Calculated properties

Q: What does DFT (r2SCAN) give for N<sub>C</sub> in CPSc<sub>3</sub> in Cmcm, #63 (substituted fraction x = 1/6)?
A: The lattice constant a is 3.514 Å, the b is 11.04 Å, the unit-cell parameter c is 8.508 Å, the mean distance between the dopant and its 6 nearest neighbours is 2.274 Å and the volumetric strain based on volume per atom is -0.856 %.